Crystal & Space group & System & Method & Remark & Result \\
\hline
alpha-quartz SiO$_{2}$ & P3$_{2}$21 & Hg substitutional on Si, charge +1, spin 3/2, about C1 symmetry, nucleus: Si with 4 O at 1.59 to 1.67 Å, 1.67 Å from the atom with the most spin & DD-PBE0 on HSE06 geometries & a lower, rearranged state exists; the ground state is unsure & net spin on the atom (in its Voronoi cell) -0.004 electrons \\
wurtzite AlN & P63mc & Sr on Al's site, charge +2, spin 3/2, about Cs symmetry, nucleus: Al with 4 N at 1.85 to 1.92 Å, 1.92 Å from the atom with the most spin, mean of 2 alike & hybrid DFT (HSE06) & the ground state is unsure & quadrupole coupling eQVzz/h of ²⁷Al 7.32 MHz; field-gradient asymmetry η 0.49; net spin on the atom (in its Voronoi cell) -0.005 electrons; net s spin on the atom (in its PAW sphere) -0.003 electrons; net p spin on the atom (in its PAW sphere) -0.006 electrons; net d spin on the atom (in its PAW sphere) 0.003 electrons \\
InMe3 adsorbed on hydroxylated MgO(111), with 13.1 bridging OH per nm² & - & molecular adsorbate, areal density 1.09 nm⁻² & r²SCAN+rVV10 & - & deformation energy of the surface 0.46 eV; deformation energy of the adsorbate 0.35 eV; interaction energy of the deformed adsorbate and surface -1.98 eV; nonlocal dispersion term of the adsorption energy -0.38 eV \\
amorphous In-Zn oxide (In:Zn = 1:5) & - & O atom (bonded to 1 In and 3 Zn; 3.61 Å from the defect) at an O vacancy with one H 2.3 Å away (charge -1; as H on metal; the missing O was bonded to 1 In and 4 Zn; the metals nearest to the vacant site are Zn at 1.5 Å, Zn at 1.7 Å, Zn at 2.0 Å, Zn at 2.4 Å and In at 2.4 Å) & HSE06 on r²SCAN geometries & such values missed their lab check; a learned potential made the glass; it may ionize in a larger cell; metals trap two of the electrons, and in HSE06 such forms are almost never as stable as charge +1 & quadrupole coupling C_Q of ¹⁷O 2.80 MHz \\
bare CoSi2(111), ending in a Si-Co-Si trilayer & - & ordered monolayer of the thiol C8H18S (R-SH → RS* + ½ H2, R = octyl), areal density 3.28 nm⁻², 2-molecule supercell & r²SCAN+rVV10 on rev-vdW-DF2 geometries & not checked against measurements & reaction energy per molecule (from the uncoated surface and the gas, negative if favourable) -2.19 eV; work function of the uncoated surface 5.34 eV \\
surface-fluorinated monoclinic HfO$_{2}$(001) bearing 7.6 bridging fluorine atoms per square nanometer & - & reacted trisilylamine (split into H6NSi2 (on Hf) and SiH3 (on O)), 0.95 nm⁻² coverage & r²SCAN on r²SCAN+rVV10 geometries & one of several forms of this termination; the surface is metastable, as it has a lower form; other products may be lower & shift of the vacuum level by the adsorbate (relative to the adsorbate-free surface) -0.36 eV \\
amorphous SiOCN with 11% H (modelled as Si40O40N18C10H14) & - & reaction Si-O + HCl → Si-Cl + H-O of one molecule with one Si-O bond, at one 1.63 Å bond picked for a low transition state and for a low product, with the attacked Si bonded to 4 O, and the leaving O to 2 Si at an angle of 144° to the bond & PBE0-D3(BJ) on r²SCAN+rVV10 geometries & barely checked against measurements; the glass is a bond-switching model; probably about 0.2 eV too low, to judge by coupled cluster on molecules & transition-state energy (relative to the free gas and the empty glass) 0.41 eV; activation barrier (from the molecule's lowest state beside the bond) 0.97 eV \\
GaN & - & Fe substitutional on Ga paired with a S substitutional on N, charge +1, spin 5/2, about C3v symmetry, nucleus: N with 4 Ga at 1.96 to 1.98 Å, 2.79 Å from the atom with the most spin & r²SCAN on HSE06 geometries & in a test radical the isotropic part was over 25% off the all-electron value & isotropic ¹⁴N hyperfine coupling a 1.84 MHz; axial ¹⁴N hyperfine coupling b (A∥ = a + 2b) 0.43 MHz \\
one O$_{2}$ molecule on free-standing graphene with a V$_{2}$ defect whose 4 edge carbons are exchanged for N & - & - & HSE06-D3(BJ) on r²SCAN+rVV10 geometries & r2SCAN+rVV10 missed its lab check on the few such cases measured; the gas bonds to the opening on its way, and may stay there; the molecule splits and forms again on the way; the molecule can also react with the sheet; partly strain, at r2SCAN+rVV10's lattice constant & energy relative to the free gas (at the transition state for passing through) 2.97 eV; barrier to pass through the sheet from its physisorption well 3.08 eV \\
a bilayer of SnSSe (S-Sn-Se from the bottom) on SnS2 in AbC BaC stacking & - & sites lettered from the bottom, anions in capitals, strained to a common lattice & rev-vdW-DF2 & not checked against measurements & computed band gap 0.76 eV \\
Pca2₁ ZrO$_{2}$ & - & (011) layer, -3% biaxial strain, lowest polarization-inversion path found with no constraint on the path, 32 formula units & r²SCAN+rVV10 & - & volume per cation site (at the transition state) 33.20 Å³; computed band gap (at the transition state) 4.24 eV \\
amorphous indium gallium zinc oxide with an atomic ratio of In:Ga:Zn = 3:1:1 & - & O atom (bonded to 3 In and 1 Ga; 2.84 Å from the defect) at an O vacancy holding one H (charge -1; as H on metal; the missing O was bonded to 4 In; nearest metals In at 2.2 Å, In at 2.3 Å, In at 2.5 Å, In at 2.6 Å and Ga at 3.5 Å) & DFT (r2SCAN) & such values missed their lab check; a learned potential made the glass; it may ionize in a larger cell; metals trap two of the electrons, and in HSE06 such forms are almost never as stable as charge +1 & quadrupole coupling C_Q of ¹⁷O -2.83 MHz; field-gradient asymmetry η 0.15 \\
aqueous conversion of [Y(C6H5O2)(H2O)6]²⁺ (dodecahedral, singlet, ligand bound by 1 phenolic O and 1 phenolic OH, protonated at coordinated phenolic O) to [Y(C6H5O2)(H2O)5]²⁺ (capped trigonal prismatic, singlet, ligand bound by 1 phenolic O and 1 phenolic OH, protonated at coordinated phenolic O) & - & balanced by liquid water; ligand, in any protonation state: catecholate & LC-ωPBE-D3(BJ)/SMD//B3LYP-D4 with no outer waters & not checked against measurements & standard Gibbs energy change at 25 °C 0.4 kJ/mol \\
Sb(N(CH$_{3}$)$_{2}$)3 + AlH$_{3}$ → SbH(N(CH$_{3}$)$_{2}$)2 + AlH$_{2}$(N(CH$_{3}$)$_{2}$) (gas phase) & - & - & ωB97X-D3(BJ) & - & Sb-H distance (new bond in the first product) 1.71 Å; Sb-H Mayer bond order (new bond in the first product) 0.96; Hirshfeld charge on the Sb in the first product 0.37 e; Al-N distance (new bond in the second product) 1.77 Å; Al-N Mayer bond order (new bond in the second product) 1.20; Hirshfeld charge on the Al in the second product 0.49 e \\
AuAl$_{2}$ & Fm-3m & phosphorus trapped by the aluminum vacancy, P coordination: 4 Au + 6 Al, vacancy E$_{f}$ included, P ref.: PH$_{3}$ with H$_{2}$ evolved, Al ref.: pure element & r²SCAN+rVV10 on rescaled r²SCAN geometries & not checked against measurements & solution energy (without zero-point energy) 1.14 eV; solution energy (with zero-point energy from r2SCAN) 0.94 eV \\
a-In-Ga-O (cation ratio In:Ga = 1:1) & - & Ga atom (neighbours O at 1.92, 1.94 and 2.05 Å; H at 1.70 Å; nearest metal Ga at 2.54 Å; 1.7 Å from the defect) at an O vacancy holding one H (charge -1; as H on metal; the missing O was bonded to 2 In and 2 Ga; nearest metals Ga at 1.9 Å, In at 2.1 Å, In at 2.2 Å, Ga at 2.3 Å and Ga at 3.6 Å) & HSE06 ΔSCF on r²SCAN geometries & not checked against measurements; a learned potential made the glass; metals trap two of the electrons, and in HSE06 such forms are almost never as stable as charge +1; without the cell's charged background, about 0.2 eV higher per unit of positive charge & core-level Ga 2p binding-energy shift (relative to its element's mean in the defect-free film) -0.78 eV \\
hafnon (HfSiO$_{4}$) & - & vanadium substitutional on Hf, charge 0, spin 1/2, about D2d symmetry, nucleus: O with 1 Si at 1.63 Å, 1 Hf at 2.11 Å and 1 V at 2.17 Å, 2.17 Å from the atom with the most spin, mean of 4 alike & PBEsol on HSE06 geometries & - & isotropic ¹⁷O hyperfine coupling a 3.67 MHz; axial ¹⁷O hyperfine coupling b (A∥ = a + 2b) 2.84 MHz; quadrupole coupling eQVzz/h of ¹⁷O 3.75 MHz; net spin on the atom (in its Voronoi cell) -0.017 electrons \\
h-BN & P63/mmc & Be on B's site next to Be on B's site, at the measured lattice, charge 0, spin 1, about C1 symmetry, nucleus: N with 2 B at 1.46 to 1.47 Å and 1 Be at 1.65 Å, 2.71 Å from the atom with the most spin & PBEsol on HSE06 geometries & - & isotropic ¹⁴N hyperfine coupling a 4.82 MHz; axial ¹⁴N hyperfine coupling b (A∥ = a + 2b) 9.78 MHz; quadrupole coupling eQVzz/h of ¹⁴N 3.10 MHz; net spin on the atom (in its Voronoi cell) 0.397 electrons \\
gaseous Ru(CO)3(PF3) & - & name: tricarbonyl(trifluorophosphine)ruthenium & binary-encounter-Bethe (BEB) theory on G0W0 levels//ωB97X-D3(BJ) & not checked against measurements & electron-impact ionization rate coefficient (Maxwellian electrons, kT = 2 eV) 6.5e-16 m³/s; electron-impact ionization rate coefficient (Maxwellian electrons, kT = 3 eV) 4.2e-15 m³/s; electron-impact ionization rate coefficient (Maxwellian electrons, kT = 5 eV) 2.4e-14 m³/s; electron-impact ionization rate coefficient (Maxwellian electrons, kT = 10 eV) 1.3e-13 m³/s \\
rock salt AlN with As on 8.33% of the anion sites & - & no external stress, supercell composition Al$_{48}$N$_{44}$As$_{4}$ & DFT-LDA & the same calculation in HSE06 missed its lab check & computed band gap (counting any defect levels) 1.41 eV \\
Ta2Si & I4/mcm & free-standing 0.39 nm thick (101) film, 6 atomic layers, both faces Ta-terminated and cut 0.34 Å above the next Si layer & PBEsol on rescaled r²SCAN geometries & this method missed its lab check on elements' work functions & work function 4.23 eV \\
transition state for inward diffusion of O at NiAl(110) with mixed Al/Ni termination & - & O overlayer of 5.7 nm⁻² (4/cell), least-bound adatom between its lowest-energy sites at depth ≤ 2.15 Å and at 2.15–4.3 Å, the rest remaining on the surface & rev-vdW-DF2 & - & largest displacement of a host atom (in the cell, from all its O atoms together) 0.57 Å; strain energy of the host lattice (in the cell, from all its O atoms together) 1.97 eV \\
bilayer of a-HfO$_{2}$ on top of a-In$_{3}$GaZn$_{2}$O$_{8}$ & - & O vacancy with added 2 H (charge +4; 0.7 Å into the amorphous HfO2 from the interface; nearest its centre are O at 0.4 Å, H at 0.7 Å and Zn at 2.0 Å) in a stack & PBEsol on HSE06 geometries & atoms' shifts narrowly missed their lab check; one small model of the interface; includes a wider rearrangement of the stack; the passivant doesn't stay bonded at the defect & initial-state O 1s binding-energy shift caused by the defect (one atom 2.7 Å from the defect's centre, the lower in value of 2 sorts there) 0.45 eV; initial-state O 1s binding-energy shift caused by the defect (one atom 2.7 Å from the defect's centre, the higher in value of 2 sorts there) 0.73 eV; initial-state O 1s binding-energy shift caused by the defect (one atom 2.9 Å from the defect's centre) 0.37 eV; initial-state O 1s binding-energy shift caused by the defect (one atom 3.0 Å from the defect's centre) 1.36 eV; initial-state Hf 4f binding-energy shift caused by the defect (one atom 3.4 Å from the defect's centre) 0.54 eV; initial-state In 3d binding-energy shift caused by the defect (one atom 3.5 Å from the defect's centre) 0.60 eV \\
a-In-Ga-O (cation ratio In:Ga = 1:2) & - & O atom (neighbours Ga at 1.83 Å (which has 4 O), Ga at 1.90 Å (3 O), In at 2.11 Å (5 O); 2.42 Å from the defect) at an O vacancy holding one H (charge +1; as H on metal; the missing O was bonded to 1 In and 2 Ga; nearest metals Ga at 1.7 Å, In at 2.2 Å, Ga at 2.4 Å, In at 3.2 Å and Ga at 3.6 Å) & HSE06 ΔSCF on r²SCAN geometries & not checked against measurements; a learned potential made the glass; without the cell's charged background, about 0.2 eV higher per unit of positive charge & core-level O 1s binding-energy shift (relative to its element's mean in the defect-free film) 0.86 eV \\